[HSE] θ-Al₂O₃ (C2/m, no. 12), (Ga(Al) + V(O)) complex, minimum-energy configuration at every charge state (remark: the supercell may bias an open shell's anisotropy; a charge isn't stable at this strain; not checked against measurements): change in defect formation energy at +2% biaxial strain in the (001) plane for charge state -1, with the Fermi level at the VBM = -41 meV